Calculated properties

* Ba2SeSO6 (Pm): GGA-PBE (remark: doubtful: it includes the strain energy of another functional's geometry) energy of mixing ΔE$_{mix}$ (reference states: BaSO$_{3}$ and BaSeO$_{3}$, both in space group P21/m) 0.706 meV/atom